DFT results

| formula | system | method | remark | a<sub>iso</sub>(¹⁷O) [MHz] | anisotropic ¹⁷O hyperfine coupling constant b (A∥ = a + 2b) [MHz] | ¹⁷O NQCC [MHz] | EFG asymmetry parameter η | integrated spin magnetization in the atom's Voronoi volume [electrons] | N<sub>s</sub>↑ − N<sub>s</sub>↓ in the atom's PAW sphere [electrons] |
|---|---|---|---|---|---|---|---|---|---|
| monoclinic HfO<sub>2</sub> | Ti dopant on a Hf site (TiHf), charge -2, spin 1, about C1 symmetry, nucleus: O with 3 Hf at 2.09 to 2.18 Å and 1 Ti at 2.29 Å, 2.29 Å from the atom with the most spin | hybrid DFT (HSE06) | - | 1.76 | 0.47 | -0.55 | 0.84 | 0.029 | -0.001 |
| low quartz (SiO<sub>2</sub>) | B dopant on a Si site adjacent to a N dopant on an O site (BSi–NO), charge 0, spin 1, about C1 symmetry, nucleus: O with 1 B at 1.42 Å and 1 Si at 1.59 Å, 2.45 Å from the atom with the most spin | hybrid DFT (HSE06) | the ground state is unsure; HSE06, which gave the structure, may spread the hole too far | -0.79 | -3.04 | -6.39 | 0.28 | 0.033 | 0.001 |